Simulation summary

According to PBE, FeSbAs [Pmn2₁] (under biaxial strain of +1% in the (001) plane, other dimensions fixed) has a lowest zone-center optical phonon frequency (negative if imaginary) of 88.30 cm^-1.
At the PET-OMAD-S (machine-learned potential) level, In2PSb [P-4m2] shows a lowest zone-center optical phonon frequency (negative if imaginary) of 49.18 cm^-1.
According to PBEsol, WO2 [Fm-3m] (at 6 GPa) has a lowest zone-center optical phonon frequency (negative if imaginary) of -141.6 cm^-1.
At the r2SCAN level, hcp Cd (pressure: 6 GPa) shows a lowest zone-center optical phonon frequency (negative if imaginary) of 52.40 cm^-1.
At the PBEsol level, HgF2 [Fm-3m] (at 10 GPa) shows a lowest zone-center optical phonon frequency (negative if imaginary) of 244.2 cm^-1.
According to GFN1-xTB (tight binding), wurtzite GaN [P6₃mc] ([1-100], [0001] shear strain component = +4.5%) has a lowest zone-center optical phonon frequency (negative if imaginary) of 96.86 cm^-1.
According to PBE, In₆As₂PSb₃ [P31m] has a lowest zone-center optical phonon frequency (negative if imaginary) of 34.76 cm^-1.
At the MACE-MPA-0 (machine-learned potential) level, ordered Cd₀.₂₅Zn₀.₇₅Se₀.₂₅Te₀.₇₅ [P3m1] shows a lowest zone-center optical phonon frequency (negative if imaginary) of 29.16 cm^-1.
According to MACE-MPA-0 (machine-learned potential), Zr₄ZnPbC₂ [P-6m2] has a lowest zone-center optical phonon frequency (negative if imaginary) of 49.77 cm^-1.
At the MACE-MPA-0 (machine-learned potential) level, ordered Ge₀.₅Sn₀.₅S₂ [I-4] shows a lowest zone-center optical phonon frequency (negative if imaginary) of 77.08 cm^-1.
At the MACE-MPA-0 (machine-learned potential) level, PtCo2Pd5 [Pm] shows a lowest zone-center optical phonon frequency (negative if imaginary) of 75.77 cm^-1.
At the PET-OMat-S (machine-learned potential) level, TaNb₅As₃P₃ [Cm] shows a lowest zone-center optical phonon frequency (negative if imaginary) of 105.7 cm^-1.